{"compound": "La3Ni3Ge", "space_group": "C2/m", "method": "r²SCAN", "real part of the dielectric function at 633 nm": -3.8, "imaginary part of the dielectric function at 633 nm": 20}
{"compound": "Sc2NiPt", "space_group": "P4/mmm, no. 123", "method": "r²SCAN", "real part of the dielectric function at 633 nm": -2.8, "imaginary part of the dielectric function at 633 nm": 8.1}
{"compound": "SrPd4Zn2Al", "space_group": "R-3m, no. 166", "method": "r²SCAN", "real part of the dielectric function at 633 nm": -7.4, "imaginary part of the dielectric function at 633 nm": 11}
{"compound": "LaCuAl", "space_group": "Pnma, no. 62", "method": "r²SCAN", "real part of the dielectric function at 633 nm": 0.45, "imaginary part of the dielectric function at 633 nm": 23}
{"compound": "CaAuInGa", "space_group": "Cmc21, no. 36", "method": "r²SCAN", "real part of the dielectric function at 633 nm": -2.6, "imaginary part of the dielectric function at 633 nm": 20}
{"compound": "TiMnFeGa", "space_group": "F-43m", "method": "r²SCAN", "real part of the dielectric function at 633 nm": 0.85, "imaginary part of the dielectric function at 633 nm": 20}
{"compound": "V2Ru3Pt3", "space_group": "Pmmm", "method": "r²SCAN", "real part of the dielectric function at 633 nm": -5.2, "imaginary part of the dielectric function at 633 nm": 51}
{"compound": "Y4Pt2Zn", "space_group": "R-3m, no. 166", "method": "r²SCAN", "real part of the dielectric function at 633 nm": -5.7, "imaginary part of the dielectric function at 633 nm": 9.2}
{"compound": "TmPdSn", "space_group": "Pnma, no. 62", "method": "r²SCAN", "real part of the dielectric function at 633 nm": 0.17, "imaginary part of the dielectric function at 633 nm": 15}
{"compound": "Mg6Rh2Pt", "space_group": "P42/mnm", "method": "r²SCAN", "real part of the dielectric function at 633 nm": -5.7, "imaginary part of the dielectric function at 633 nm": 13}
{"compound": "terbium hexaboride", "space_group": "Pm-3m, no. 221", "method": "r²SCAN", "real part of the dielectric function at 633 nm": 0.03, "imaginary part of the dielectric function at 633 nm": 0.96}
{"compound": "SrNi4GeP2", "space_group": "P4/mmm, no. 123", "method": "r²SCAN", "real part of the dielectric function at 633 nm": -7.4, "imaginary part of the dielectric function at 633 nm": 15}
{"compound": "CoRhTe6", "space_group": "R-3, no. 148", "method": "r²SCAN", "real part of the dielectric function at 633 nm": -0.55, "imaginary part of the dielectric function at 633 nm": 30}
{"compound": "WRu7", "space_group": "P-6m2, no. 187", "method": "r²SCAN", "real part of the dielectric function at 633 nm": -1.1, "imaginary part of the dielectric function at 633 nm": 49}
{"compound": "Ho4Sb3", "space_group": "I-43d, no. 220", "method": "r2SCAN+rVV10", "real part of the dielectric function at 633 nm": 2.5, "imaginary part of the dielectric function at 633 nm": 12}
{"compound": "Ca4Rh3C5", "space_group": "C2/m", "method": "r²SCAN", "real part of the dielectric function at 633 nm": 2.8, "imaginary part of the dielectric function at 633 nm": 7.3}
{"compound": "BaYBr4", "space_group": "C2/c, no. 15", "method": "r2SCAN+rVV10", "real part of the dielectric function at 633 nm": 2.7, "imaginary part of the dielectric function at 633 nm": 0.53}
{"compound": "Ca4Ag3Au", "space_group": "P4/mmm", "method": "r²SCAN", "real part of the dielectric function at 633 nm": -8.6, "imaginary part of the dielectric function at 633 nm": 8.5}
{"compound": "CaZn2Ge2", "space_group": "P4/nmm, no. 129", "method": "r²SCAN", "real part of the dielectric function at 633 nm": 13, "imaginary part of the dielectric function at 633 nm": 20}
{"compound": "Ti4CSb", "space_group": "C2/c", "method": "r²SCAN", "real part of the dielectric function at 633 nm": 3.3, "imaginary part of the dielectric function at 633 nm": 18}
{"compound": "Li2Sm2Ge3", "space_group": "Cmcm, no. 63", "method": "r²SCAN", "real part of the dielectric function at 633 nm": 11, "imaginary part of the dielectric function at 633 nm": 18}
{"compound": "Ta2GaSb3", "space_group": "P-4m2, no. 115", "method": "r²SCAN", "real part of the dielectric function at 633 nm": 17, "imaginary part of the dielectric function at 633 nm": 17}
{"compound": "Mg2Ag3Sn", "space_group": "P2/m", "method": "r²SCAN", "real part of the dielectric function at 633 nm": -18, "imaginary part of the dielectric function at 633 nm": 28}
{"compound": "Tb4MgIr", "space_group": "F-43m, no. 216", "method": "r²SCAN", "real part of the dielectric function at 633 nm": 0.67, "imaginary part of the dielectric function at 633 nm": 20}
{"compound": "CaBi(AsO4)2", "space_group": "I-4, no. 82", "method": "r²SCAN", "real part of the dielectric function at 633 nm": 3.0, "imaginary part of the dielectric function at 633 nm": 1.5}
{"compound": "Sc3TiPt4", "space_group": "I4/mmm", "method": "r²SCAN", "real part of the dielectric function at 633 nm": -9.0, "imaginary part of the dielectric function at 633 nm": 8.4}
{"compound": "Au8In2Ge", "space_group": "Immm, no. 71", "method": "r²SCAN", "real part of the dielectric function at 633 nm": -16, "imaginary part of the dielectric function at 633 nm": 18}
{"compound": "Au6InSb", "space_group": "P4/mmm, no. 123", "method": "r²SCAN", "real part of the dielectric function at 633 nm": -18, "imaginary part of the dielectric function at 633 nm": 19}
{"compound": "BaPd2InAl", "space_group": "P4/nmm, no. 129", "method": "r²SCAN", "real part of the dielectric function at 633 nm": -13, "imaginary part of the dielectric function at 633 nm": 12}
{"compound": "Sr2NiO3F", "space_group": "I4mm, no. 107", "method": "r2SCAN+U", "real part of the dielectric function at 633 nm": 2.8, "imaginary part of the dielectric function at 633 nm": 0.95}
{"compound": "GdFe4P12", "space_group": "Im-3", "method": "r²SCAN", "real part of the dielectric function at 633 nm": 23, "imaginary part of the dielectric function at 633 nm": 10}
{"compound": "CaMg2Zn", "space_group": "P4/nmm, no. 129", "method": "r²SCAN", "real part of the dielectric function at 633 nm": -21, "imaginary part of the dielectric function at 633 nm": 13}